Pt$_2$SnTiSe$_8$ in P$\bar{1}$, substitutional Cl on the Se site (site 4 of 4), 1 in 16 | optB88-vdW | mean density of states in a window of roughly ±0.4 eV centred on E$_F$: 0.303 states/eV per atom